compound & symmetry & case & theory & remark & substitution energy [eV] \\
\hline
rock-salt ZrC & Fm-3m & Y substituting for Zr, 1 in 16 & DFT-PBEsol & - & 1.79 \\
InGaAlP$_{3}$ & Imm2 & substitutional Sb impurity at the P site (Sb$_\text{P}$) (next to 2 Al and 2 In), 1 in 15 & DFT-PBEsol & - & 1.01 \\
pyrite-type PtAs$_{2}$ & - & substitutional Pd impurity at the Pt site (Pd$_\text{Pt}$), 1 in 8 & DFT-PBE & - & 0.60 \\
cuprite Cu$_{2}$O & - & substitutional Co impurity at the Cu site (Co$_\text{Cu}$), 1 in 16 & AM05 & doubtful: it includes the strain energy of another functional's geometry & 0.98 \\
Al$_{3}$GaO$_{6}$ & R3 & substitutional Pb impurity at the Al site (Pb$_\text{Al}$) (site 2 of 3), 1 in 12 & PET-OMat-S (machine-learned potential) & - & 8.03 \\
LaRuSi & P4/nmm & substitutional Cu impurity at the Ru site (Cu$_\text{Ru}$), 1 in 8 & DFT-PBE & doubtful: it includes the strain energy of another functional's geometry & 0.95 \\
GeSi3 & C2/m & Al substituting for Ge, 1 in 8 & PET-OMAD-S (machine-learned potential) & - & 0.46 \\
NbMoCo$_{6}$ & P$\bar{6}$m2 & substitutional Au impurity at the Co site (Au$_\text{Co}$) (site 2 of 2), 1 in 18 & DFT (r2SCAN) & doubtful: the cells may be in different spin or electronic states, so their differences needn't come from the stated change & -0.14 \\
CsCdBr$_{3}$ & P6$_{3}$/mmc & substitutional Sb impurity at the Cd site (Sb$_\text{Cd}$), 1 in 6 & DFT (LDA) & doubtful: it includes the strain energy of another functional's geometry & 2.65 \\
CuPt-ordered InGaAs$_{2}$ & R3m & substitutional S impurity at the As site (S$_\text{As}$) (next to 1 Ga and 3 In), 1 in 14 & MACE-MPA-0 (machine-learned potential) & - & -0.43 \\
HfN & P6$_{3}$/mmc & substitutional S impurity at the N site (S$_\text{N}$), under -3% of biaxial strain in the (0001) plane, 1 in 18 & SevenNet-0 (machine-learned potential) & - & 2.72 \\
Ga2PAs & Pm & Ge substituting for As (site 1 of 3), 1 in 6 & PET-MAD-S 1.6+D3(BJ) (machine-learned potential) & - & 1.34 \\
TiTaSi2 & Immm & Sb substituting for Si, under +1% of biaxial strain in the (010) plane (on the ordered crystal's own axes), 1 in 16 & DFT-PBE & doubtful & 0.89 \\
LiCl & Immm & S substituting for Cl, under +1.5% of biaxial strain in the (110) plane, 1 in 27 & PET-OMat-S (machine-learned potential) & - & 2.53 \\
beta-TaNO & P2$_{1}$/c & substitutional As impurity at the O site (As$_\text{O}$), 1 in 8 & DFT (r2SCAN) & - & 9.16 \\
TaW$_{2}$Si$_{6}$ & C2/m & substitutional Mn impurity at the W site (Mn$_\text{W}$), 1 in 6 & MACE-MPA-0 (machine-learned potential) & - & 0.43 \\
TaV$_{4}$Mo & F$\bar{4}$3m & substitutional Nb impurity at the vanadium site (Nb$_\text{V}$), 1 in 16 & DFT (r2SCAN) & - & 0.71 \\
KNbO$_{3}$ & P4mm & substitutional N impurity at the O site (N$_\text{O}$) (6-fold site), 1 in 24 & SevenNet-0 (machine-learned potential) & - & 4.46 \\
GeSi$_{7}$ & Pm & substitutional In impurity at the Ge site (In$_\text{Ge}$) (site 2 of 2), 1 in 4 & AM05 & doubtful: it includes the strain energy of another functional's geometry & 1.28 \\
AlP & Imm2 & substitutional S impurity at the P site (S$_\text{P}$), under -1% of biaxial strain in the (110) plane, 1 in 16 & PBEsol+D3 & doubtful: it includes the strain energy of another functional's geometry & -0.14 \\
InGa$_{3}$TeSe$_{3}$ & P3m1 & substitutional Br impurity at the Se site (Br$_\text{Se}$) (site 2 of 3), 1 in 12 & DFT (LDA) & doubtful: it includes the strain energy of another functional's geometry & 0.18 \\
alpha-SnO & P4/nmm & F substituting for O, 1 in 16 & r²SCAN+rVV10 & - & 0.06 \\
Sb2SeTe2 & C2/m & I substituting for Te (6-fold site), 1 in 12 & PBE+D3 & doubtful: it includes the strain energy of another functional's geometry & -0.19 \\
TiMoSi4 & F222 & W substituting for Mo, 1 in 6 & rev-vdW-DF2 & doubtful: it includes the strain energy of another functional's geometry & 0.54 \\